At the LAK on r²SCAN geometries level, an O atom (bonded to 2 In and 1 Zn at 1.97 to 2.14 Å) in InGaZnO4 in a low-density amorphous state at 5.24 g/cm³ (melt-quench model no. 3, without defects) (remark: such values missed their lab check; a learned potential made the glass) shows a C_Q (e²qQ/h) of ¹⁷O of -3.24 MHz.